BaSi₂ (space group P6/mmm), (112̄0) facet, 16.4 Å thick film
functional: DFT-PBEsol
mean NN distance: 2.713 Å
film thickness measured between the outermost atomic centers: 14.79 Å
minimum nearest-neighbour distance: 2.352 Å

BaSeO3 (space group P21/m), (010) surface, 5.6 Å film
functional: DFT-PBEsol
mean NN distance: 1.882 Å
film thickness measured between the outermost atomic centers: 4.611 Å
minimum nearest-neighbour distance: 1.695 Å

PdPtGeSi (space group Pmn2₁), (100) facet, 5.4 Å thick film
functional: DFT-PBEsol
mean NN distance: 2.403 Å
film thickness measured between the outermost atomic centers: 3.563 Å
minimum nearest-neighbour distance: 2.357 Å

TiTaGe₂Si₂ (space group C2), (100) facet, 6.4 Å thick film
functional: DFT-PBEsol
mean NN distance: 2.564 Å
film thickness measured between the outermost atomic centers: 4.684 Å
minimum nearest-neighbour distance: 2.497 Å

CoAl₆ (space group Immm), (010) facet, 7.5 Å thick film
functional: DFT-PBE
mean NN distance: 2.510 Å
film thickness measured between the outermost atomic centers: 6.535 Å
minimum nearest-neighbour distance: 2.287 Å

metacinnabar (HgS), (110) facet, 12.5 Å thick film
functional: DFT-PBEsol
mean NN distance: 2.490 Å
film thickness measured between the outermost atomic centers: 10.75 Å
minimum nearest-neighbour distance: 2.478 Å

B20 CoGe, (001) facet, 9.3 Å thick film
functional: DFT-PBE
mean NN distance: 2.366 Å
film thickness measured between the outermost atomic centers: 7.904 Å
minimum nearest-neighbour distance: 2.325 Å

zinc-blende GaSb, (110) facet, 11.0 Å thick film
functional: DFT-PBE
mean NN distance: 2.676 Å
film thickness measured between the outermost atomic centers: 9.296 Å
minimum nearest-neighbour distance: 2.657 Å